| formula | space group | system | method | calculated minimum direct band gap [eV] |
|---|---|---|---|---|
| (110) AgLa3O6 surface | P2/m, No. 10 | 12.7 Å thick film | HSE06 hybrid DFT | 2.492 |